Calculated properties

rock-salt PbPo, (0 0 1) face, slab thickness = 9.9 Å
functional: HSE06
CBM depth below vacuum: 3.8 eV

MgY2Te4 (I4_1/amd), P_Te defect, sublattice concentration 1/16
functional: HSE06
theoretical widest band gap in the vicinity of the Fermi level: 1.175 eV

TiMoC (R3m), S_C defect (site 2 of 2), sublattice concentration 1/8
functional: PBEsol
substitutional energy: 0.5 eV

Co4Al3SiGe4 (I-42m)
functional: LDA
density of states within about 0.4 eV of the Fermi energy: 0.616 states/eV per atom